First-principles data

crystal	space group	case	method	RI at 589 nm (incl. excitons)	observed
AlSiCN	P3m1, no. 156	at a pressure of 2 GPa	G0W0+BSE	2.468	-
SrGa2O4	Fd-3m, no. 227	-	HSE06+BSE	2.048	-
Sc2InGa3N6	P-3m1	on the lattice of Sc2InAl3N6	HSE06+BSE	2.872	-
Cs2SrCaBr6	Fm-3m	-	HSE06+BSE	1.885	-
chalcopyrite-type CuPN2	-	+0.8% axial strain in the [001] direction	HSE06+BSE	2.415	-
MgAl2O4 spinel	Fd-3m, no. 227	+1.6% [110] uniaxial strain, lateral dimensions fixed	HSE06+BSE	1.782	unstrained MgAl2O4 (Fd-3m): refractive index 1.72 (mean index)
Sc2ZnGeO6	R3, no. 146	+5.4% shear, axes [11-20] and [1-100]	HSE06+BSE	2.132	-
Mg4HfGeO8	F-43m, no. 216	-	HSE06+BSE	1.889	-
cubic ZrO2	-	-	HSE06+BSE	2.433	refractive index 2.16 (cubic)
Ba2MgF6	I4/mmm, no. 139	+1.5% (001) biaxial strain	HSE06+BSE	1.619	-
Ba2LuPO6	Fm-3m, no. 225	-	HSE06+BSE	2.067	-
GeO2	Pnma, no. 62	-	G0W0+BSE	1.859	GeO2 (amorphous): refractive index 1.6
BaPbF2Br2	P4mm, no. 99	-	HSE06+BSE	2.268	-
BaP2O6	P-31m, no. 162	-	HSE06+BSE	1.846	BaP2O6 (amorphous): refractive index 1.585 (at 589.3 nm, melt-quenched metaphosphate glass, nominal composition)
La2HfO5	Cmcm, no. 63	-	HSE06+BSE	2.008	-
AgAlS2	R-3m, no. 166	-	HSE06+BSE	2.900	AgAlS2 (chalcopyrite, I-42d): refractive index 2.3